crystal  symmetry  case  theory  remark  result  experiment
ZnSc2SnO6  R3  -  MS-B86bl  doubtful: it includes the strain energy of another functional's geometry  formation energy -2.4 eV per atom  -
Mn2Np  Fd-3m, No. 227  -  MACE-MPA-0 (machine-learned potential)  -  formation energy 0.0 eV per atom  -
Ni3MoSi5  P3m1, No. 156  -  AM05  -  density of states within about 0.2 eV of the Fermi level 0.382 states/eV per atom  -
Ti3SrO7  P21/m, No. 11  -  r2SCAN  -  shortest distance from O to its first shell of neighbours 1.772 Å; longest distance from O to its first shell of neighbours 2.334 Å  -
SnGaNb6  Pm-3, No. 200  at the lattice parameters of Nb6AlGa  LDA  -  density of states within about 0.2 eV of the Fermi level 1.462 states/eV per atom  -
Sn2Ti3N5  C2/m, No. 12  -2% isotropic strain within the (010) plane  r2SCAN  -  volume 12 Å³ per atom  -
NiPtMo2Si2  F-43m, No. 216  -  PET-OMat-S (machine-learned potential)  -  formation energy 0.0 eV per atom  -
MoNbC2  P-6m2, No. 187  -  PBEsol  -  bulk modulus 326 GPa  -
HfN  P63/mmc, No. 194  ε_[0001] = -1.5%, uniaxial  PBEsol  doubtful  mean Fermi velocity 5.114 10⁵ m/s  -
CuF2  I4/mmm, No. 139  -  PBEsol  not the ground state  density 5.515 g/cm³; mean distance to the nearest neighbour 2.149 Å; lattice constant a 3.515 Å; lattice constant c 4.949 Å; mean distance from the Cu site to its 8 nearest neighbours 2.149 Å  CuF2 (P21/c): density = 4.85 g/cm³
Ag2ZnSiSe2Te2  C2  -  PET-OMat-S (machine-learned potential)  -  volume 28 Å³ per atom  -
PbSnPd6In4  C2/m, No. 12  +0.5% isotropic strain within the (100) plane  PBEsol  -  density of states within about 0.4 eV of the Fermi level 0.320 states/eV per atom; energy relative to the unstrained cell 0.438 meV/atom; mean in-plane stress, positive in tension 0.810 GPa  -
Sc2SrO4  Ama2, No. 40  -  HSE06  -  density 3.298 g/cm³; mean distance to the nearest neighbour 2.037 Å; lattice constant a 8.835 Å; lattice constant b 9.565 Å; lattice constant c 5.756 Å; mean distance from the Sc site to its 4 nearest neighbours 1.976 Å  Sc2SrO4 (Pnma): density = 4.59 g/cm³
Zn2CoGe  P63/mmc, No. 194  -  MACE-MPA-0 (machine-learned potential)  -  formation energy -0.1 eV per atom  -
V2ZrN  P4/nmm, No. 129  -  PBEsol  -  bulk modulus 220 GPa  -
Al3Ga5Se7S  P3m1, No. 156  at 0.5 GPa  r2SCAN+D3(BJ)  -  mean electron effective mass 0.61 electron masses  -